DFT results

With PBEsol, we obtain for Zn2HfSnO6 (space group P21/c) (-1.5% biaxial strain in the (010) plane) an energy relative to the unstrained cell of 5.352 meV/atom and a mean in-plane stress, positive in tension of -4.977 GPa.
Calculations on ScPb2TaO6 (space group No. 38) (-1% (001) biaxial strain) with PET-OMat-S (machine-learned potential) yield an energy relative to the unstrained cell of 2.228 meV/atom and a mean in-plane stress, positive in tension of -2.547 GPa.
Calculations on antiperovskite Ca3SnO (space group No. 221) ([001], [110] shear strain component = +1.2%) with r2SCAN+D3(BJ) yield an energy relative to the unstrained cell of 0.571 meV/atom and a shear stress of 0.688 GPa.
With PBE, we obtain for tetragonal hafnium oxide (+1.5% (001) biaxial strain) an energy relative to the unstrained cell of 8.354 meV/atom and a mean in-plane stress, positive in tension of 8.139 GPa.